[PET-OMATPES (a learned potential that was trained on r2SCAN), at its own relaxed structure and not DFT's] Li2SiO3 (Cmc21): formation energy from the elements = -2.75 eV atom⁻¹; vs measured: formation enthalpy = -1648.1 kJ/mol (298 K)
[r2SCAN+D4] CdCl2-type NiCl2 (R-3m): formation energy from the elements = -1.11 eV atom⁻¹; vs measured: formation enthalpy = -1.055 eV/atom (CdCl2 type)